[EAM (force field)] PtPd₃Cu₃ [R-3], (10-11) facet, slab thickness = 11.0 Å: surface energy σ = 2.06 J/m^2
[r2SCAN meta-GGA] ordered HgSe₀.₅Te₀.₅ [R3m], substitutional Li impurity at the Hg site (Li(Hg)) (site 1 of 8), 12.5% Li substitution: length of lattice vector a = 4.471 Å, unit-cell edge length c = 87.78 Å, mean dopant-site bond length (CN = 4) = 2.616 Å, lattice volume change on a per-atom basis = -2.475 %
[HSE06 hybrid DFT] Ti8Ir2Ga [C2/m], (001) surface, 11.9 Å film: work function Φ = 3.48 eV
[DFT (PBEsol)] Ti5C4O [Immm], (010) surface, 8.5 Å film: work function Φ = 3.63 eV
[r2SCAN meta-GGA] SrAg₂Al₂ [P4/nmm], (1 1 0) facet, slab thickness = 8.8 Å: mean nearest-neighbor separation = 2.742 Å, film thickness t from the outermost nuclear positions = 7.572 Å, shortest interatomic distance = 2.575 Å
[r2SCAN meta-GGA] beta-V2O5 [P21/m], Ge substituting for O (site 5 of 5), 1 in 20: M_tot per cell = 4 μ_B
[HSEsol] ordered ZrS₀.₅Se₁.₅ [Pmn2₁], sheet, 2L (remark: doubtful): IP = 6.21 eV
[r²SCAN+rVV10] Rh₅GaS₈ [F222], neutral H interstitial (Hᵢ), 28-atom host supercell: electronic DOS in a window of about ±0.4 eV centered on the Fermi energy = 0.383 states/eV per atom
[r2SCAN meta-GGA] Cs₂CaI₄ [I4/mmm]: enthalpy of formation = -1.96 eV/atom
[DFT (PBEsol)] TiTaMo2 [P4mm]: Debye temperature from elastic constants = 357.7 K
[BEEF-vdW] Hf₃Nb₃Sn₂ [R-3] (remark: doubtful: it includes the strain energy of another functional's geometry): enthalpy of formation = -0.17 eV/atom
[HSE06 hybrid DFT] CoPTe [P2₁/c], (0 1 0) facet, slab thickness = 11.5 Å: IP = 4.79 eV
[PET-OMat-S (machine-learned potential)] D022 NbAl₃, substitutional Pb impurity at the Nb site (Pb(Nb)), 1/9 substitution: substitution energy E_sub = 4.39 eV
[r2SCAN meta-GGA] Pt₇Sn₃ [C2/m], (1 0 0) facet, slab thickness = 15.2 Å: work function Φ = 4.49 eV
[r2SCAN meta-GGA] W₂NiB₂ [Immm], substitutional S impurity at the B site (S(B)), 1/14 substitution: length of lattice vector a = 3.213 Å, cell parameter along the b axis = 4.571 Å, unit-cell edge length c = 7.082 Å, average distance from the dopant site to its nearest neighbor = 2.121 Å, lattice volume change on a per-atom basis = 1.634 %
[DFT-LDA] Zr₂PtNi₂ [P4/mbm], substitutional Pd impurity at the Pt site (Pd(Pt)), 1/6 substitution (remark: doubtful: it includes the strain energy of another functional's geometry): substitution energy E_sub = 0.71 eV
[DFT-LDA] MgZr2Mo [P4/mmm], (110) surface, 4.8 Å film: work function Φ = 4.21 eV
[DFT (PBEsol)] L12 Ni3Ge [Pm-3m] (remark: doubtful: the average over energy may be far from the value at the Fermi level itself, and can even change the other way): electronic DOS in a window of about ±0.4 eV centered on the Fermi energy = 0.676 states/eV per atom
[DFT-LDA] SnSi₅ [P3m1], neutral Si-on-Sn antisite defect (Si(Sn)) (site 2 of 2), 36-atom host supercell, Sn-rich regime (remark: doubtful: it includes the strain energy of another functional's geometry): energy of formation = -0.69 eV
[DFT-LDA] Hf₃InN₂ [P6₃/mmc]: electronic DOS in a window of about ±0.4 eV centered on the Fermi energy = 0.448 states/eV per atom
[r2SCAN meta-GGA] Cu₂SnSeTe₂ [Cmc2₁]: electronic DOS in a window of about ±0.4 eV centered on the Fermi energy = 0.248 states/eV per atom
[r2SCAN meta-GGA] Ta₅Ru₆Ni [Immm]: length of lattice vector a = 4.292 Å, cell parameter along the b axis = 6.617 Å, unit-cell edge length c = 12.85 Å, mass density = 14.29 g cm⁻³, mean nearest-neighbor separation = 2.637 Å, shortest interatomic distance = 2.589 Å
[r2SCAN meta-GGA] PbCd2STe2 [P3m1], Hg substituting for Cd (next to 4 Te), 1 in 8: substitution energy E_sub = 0.77 eV
[TASK] LaCuS₂ [P3m1], (11-20) facet, slab thickness = 10.1 Å: IP = 3.71 eV